{"formula": "Ga3AlPBi3", "sg": "No. 25", "xc": "PET-MAD-S 1.6 (machine-learned potential)", "shear modulus (VRH average) [GPa]": 29.34, "aggregate Young's modulus Y (VRH) [GPa]": 73.04, "highest phonon frequency at q = 0 for the cell used in the calculation [cm-1]": 338.5, "ν_VRH": 0.245, "longitudinal sound velocity vl (polycrystalline) [km/s]": 3.663, "isotropic aggregate VS [km/s]": 2.130}
{"formula": "RuPt5", "sg": "No. 65", "xc": "PET-OMat-S (machine-learned potential)", "shear modulus (VRH average) [GPa]": 78.25, "aggregate Young's modulus Y (VRH) [GPa]": 211.7, "ν_VRH": 0.353, "longitudinal sound velocity vl (polycrystalline) [km/s]": 4.202, "isotropic aggregate VS [km/s]": 2.005, "Debye characteristic temperature from elastic data [K]": 270.4}